Computed values

We ran r²SCAN on CaNiRuSi2 (I-4m2) (on the lattice of CaPdRuSi2) and found that its theoretical band gap is 0.00 eV.

We ran r²SCAN on ThOsH6 (R-3m) and found that its lowest optical phonon at the zone centre (negative if imaginary) is 62.59 cm⁻¹, its mean electronic relative permittivity is 8.197, its long-wavelength refractive index (mean over directions) is 2.863 and its birefringence (extraordinary less ordinary index) is 0.091.

When InZrSeS (R3m) is calculated with r²SCAN+SOC, the theoretical band gap is 0.00 eV.

We ran DD-RSH-CAM on Al2GaP2Sb (Imm2) (fixed GaAl2P2As cell) and found that its theoretical band gap is 1.37 eV.